DFT results

SnV2ZrSe8 [C2] by rVV10 → formation enthalpy -0.65 eV atom⁻¹
BaScCuTe3 [P21/m], (110) surface, 7.6 Å film by HSE06 → surface energy per unit area 0.38 J m⁻²
Hg3BeS4 [I-42m], (100) face, slab thickness = 5.6 Å by HSE06 → surface energy per unit area 0.59 J m⁻²
Re3UO12 [Im-3m] by PBEsol → electronic density of states near the Fermi level (within about 0.4 eV) 0.349 states/eV per atom, modulus of rigidity (Hill average) 93.89 GPa, aggregate Young's modulus Y (VRH) 246.0 GPa, Γ-point frequency of the computational cell's topmost phonon branch 970.2 1/cm, Poisson's ratio (Voigt–Reuss–Hill average) 0.310, polycrystalline longitudinal elastic wave velocity vl 6.898 km s⁻¹
CaLaGaSi [Amm2], Ge substituting for Si, 1 in 7 by r2SCAN+rVV10 → energy of substitution -0.34 eV
Mg2BaAs2 [I4/mmm], (100) face, slab thickness = 4.3 Å by PBEsol → surface energy per unit area 0.65 J m⁻²
pyrochlore indium disilicate, Nb substituting for Si, 1 in every 8 substituted by PBEsol → energy of substitution 1.60 eV
Ag3CuIn [Pnma] by HSE06 → electronic density of states near the Fermi level (within about 0.4 eV) 0.230 states/eV per atom
Sc2CrH6 [Fm-3m], (111) surface, 3.7 Å film by HLE16 → theoretical band-gap energy 0.37 eV
CeIrSb [Pnma], (010) surface, 9.1 Å film by MS-B86bl → conduction band minimum below the vacuum level 3.56 eV
ordered Ta1.5Nb1.5Pt [R32] by MS2 → reflectance R at λ = 589 nm 63.29 %, optical constant n at 589 nm 4.154, 589 nm extinction coefficient 4.325, optical constant n at 193 nm 2.037, 193 nm extinction coefficient 2.722
stannite Cu2HgSnSe4 [I-42m], Pt substituting for Cu, 1 in 8 by r2SCAN+D3(BJ)-ATM+SOC → energy of substitution 1.41 eV
niobium (Nb) [Cccm], (001) face, slab thickness = 14.4 Å by r²SCAN → mean nearest-neighbour (NN) spacing 2.750 Å, slab thickness between the outermost nuclei 11.79 Å, shortest interatomic contact 2.714 Å
Ni2CeSi2 [I4/mmm], neutral Ce vacancy defect, 25-atom host supercell, chemical potentials taken from the elemental phases by r2SCAN+rVV10 → formation enthalpy 5.08 eV
MgPSe3, S substituting for Se in a sheet, 1 in every 24 substituted by HSE06 → unit-cell edge length a 6.400 Å, thickness t measured between outermost atomic centres 3.476 Å, average distance from the dopant site to its nearest neighbor 2.036 Å, ΔA_atom/A_atom -0.424 %
TiFeBiSrO6 [R3], N substituting for O (next to 1 Fe and 1 Ti), 1 in every 24 substituted by r²SCAN (remark: not the ground state) → total spin moment per cell 19 μB, largest local magnetic moment (spin contribution) 4.003 μB
Co5B2Si [Fmmm], neutral B vacancy defect, 32 atoms/cell by r²SCAN → mean radial shift ⟨Δr⟩ of the defect's first neighbours (negative if inward) 0.007 Å, maximum host-atom displacement Δr_max 0.049 Å
Al2In3N4As [R3m], (11-20) face, slab thickness = 3.5 Å by SCAN+rVV10 → conduction band minimum below the vacuum level 3.91 eV
In2PdSr2 [C2/m] by LDA (remark: doubtful: it includes the strain energy of another functional's geometry) → formation enthalpy -0.59 eV atom⁻¹
ZnTi2O [P2_1/m], neutral Zn vacancy defect, 32-atom host supercell, chemical potentials taken from the elemental phases by r2SCAN+D3(BJ)-ATM → formation enthalpy 2.35 eV
Rh8Ti [I4/mmm], (110) face, slab thickness = 11.4 Å by r²SCAN → electronic density of states near the Fermi level (within about 0.2 eV) 1.314 states/eV per atom
SnSi5C3Ge3 [Pmm2], P substituting for C (site 1 of 3), 1 in every 12 substituted by r²SCAN → electronic density of states near the Fermi level (within about 0.4 eV) 0.096 states/eV per atom
Ni2W3N [P4_132] by PBEsol → electronic density of states near the Fermi level (within about 0.4 eV) 0.573 states/eV per atom
In4GaPAs4 [Cm], (010) surface, 8.4 Å film by r²SCAN → conduction band minimum below the vacuum level 3.89 eV